Computed values

Q: What does HSE06+BSE give for rhombohedral BiAlO3 [R3c]?
A: The n at 589 nm including e–h interaction is 2.586.

Task: estimate the HSE06+BSE result for magnesium telluride [F-43m] (uniaxial [110] strain of +2.4%, laterally clamped).
Answer: n at 589 nm including e–h interaction 2.782

Task: estimate the HSE06+BSE result for Mg2 O3 Zn1 [Cmcm].
Answer: n at 589 nm including e–h interaction 1.881

Q: What does HSE06+BSE give for Br2 Li1 Rb1 [Immm] (uniaxial strain ∥ [100]: +1.5%)?
A: The n at 589 nm including e–h interaction is 1.815.

Q: What does G0W0+BSE give for Ba3 S1 Se2 [Immm]?
A: The n at 589 nm including e–h interaction is 2.352.

Task: estimate the HSE06+BSE result for O1 S1 Sr2 [R-3m] (keeping the Ba2OS lattice).
Answer: n at 589 nm including e–h interaction 2.389

Q: What does HSE06+BSE give for Hf1 Lu1 O6 Sb1 [P312]?
A: The n at 589 nm including e–h interaction is 2.088.

Q: What does HSE06+BSE give for Al2 Ca1 Se4 [I422]?
A: The n at 589 nm including e–h interaction is 2.586.

Q: What does HSE06+BSE give for Mg7 O8 Zn1 [Cmmm]?
A: The n at 589 nm including e–h interaction is 1.832.

Task: estimate the HSE06+BSE result for Al1 B2 N3 [Cm] (uniaxial strain ∥ [100]: -3%).
Answer: n at 589 nm including e–h interaction 2.340

Q: What does G0W0+BSE give for La2Hf2O7 [C2/m] (on the lattice of La2Ti2O7)?
A: The n at 589 nm including e–h interaction is 2.010.

Task: estimate the HSE06+BSE result for alpha-quartz germanium dioxide (uniaxial strain ∥ [1-100]: -0.8%).
Answer: n at 589 nm including e–h interaction 1.846
In experiments on unstrained GeO2 (quartz, P3121), the refractive index is 1.735.